adsorbate-free Co(0001), surface Co atom (bonded to 9 Co, and to O of the adsorbate; 0.1 Å above the adsorbate-free surface's top heavy atom; one of 6 alike) beside reacted O2 (split into 2 × O (on Co)), coverage 1.19 per nm² by RPBE ΔSCF on r2SCAN+rVV10 geometries (remark: its calibration, in a metal, may not carry over; other products may be lower; about the mean of a spin-split line) → Co 2p3/2 binding energy (referenced to the Fermi level, calibrated to one measured line) 778.33 eV
adsorbate-free (111) surface of CoSi₂ with Si/Co/Si as its top three atomic layers, surface Co atom (bonded to 7 Si, and to Cl of the adsorbate; 0.5 Å below the adsorbate-free surface's top heavy atom) beside reacted SiMe2Cl2 (split into C2H6ClSi (on Co) and Cl (on Co and Si)), coverage 0.91 per nm² by RPBE ΔSCF on r2SCAN+rVV10 geometries (remark: its lab check passed, but had no case like this; its calibration, in a metal, may not carry over; other products may be lower) → Co 2p3/2 binding energy (referenced to the Fermi level, calibrated to one measured line) 778.32 eV